Calculated properties

We ran r²SCAN on SrAuAs (space group P6_3/mmc, #194) and found that its shear modulus is 36 GPa and its Young's modulus is 91 GPa. When BaLaTe4 (space group Pmma, #51) is calculated with r²SCAN, the shear modulus is 19 GPa and the Young's modulus is 50 GPa. When La3GeCl3 (space group I4_132, #214) is calculated with r²SCAN+rVV10, the shear modulus is 18 GPa and the Young's modulus is 47 GPa. When NiCd (space group Fd-3m) is calculated with r²SCAN, the shear modulus is 42 GPa and the Young's modulus is 110 GPa. We ran r²SCAN on BaZnO2 (space group P3_121, #152) and found that its shear modulus is 36 GPa and its Young's modulus is 97 GPa. We ran r²SCAN+rVV10 on Zr3PtC (space group Pnma, #62) and found that its shear modulus is 85 GPa and its Young's modulus is 218 GPa. We ran r²SCAN+rVV10 on Sr3CuGe2 (space group Pnma, #62) and found that its shear modulus is 17 GPa and its Young's modulus is 44 GPa. We ran r²SCAN on alpha-KErW2O8 and found that its shear modulus is 44.5 GPa and its Young's modulus is 117 GPa. We ran r²SCAN+rVV10 on Ti4CoPd (space group P4/mmm, #123) and found that its shear modulus is 70 GPa and its Young's modulus is 181 GPa. We ran r²SCAN on LiMg6Ga (space group Amm2, #38) and found that its shear modulus is 23 GPa and its Young's modulus is 57 GPa. We ran r²SCAN+rVV10 on defect chalcopyrite MnGa2S4 and found that its shear modulus is 25 GPa and its Young's modulus is 63 GPa. We ran r²SCAN on BaMg4Ge3 (space group P4/mmm, #123) and found that its shear modulus is 45 GPa and its Young's modulus is 105 GPa. We ran r²SCAN+rVV10 on Cu2SnTe2Se (space group Imm2) and found that its shear modulus is 23 GPa and its Young's modulus is 60 GPa. We ran r²SCAN+U on ZnNi4O5 (space group C2/m, #12) and found that its shear modulus is 100 GPa and its Young's modulus is 258 GPa. We ran r²SCAN+D4 on Zr3TaSe8 (space group P-3m1) and found that its shear modulus is 23 GPa and its Young's modulus is 56 GPa. When Na2AgGdBr6 (space group R-3, #148) is calculated with r²SCAN+rVV10, the shear modulus is 10 GPa and the Young's modulus is 25 GPa.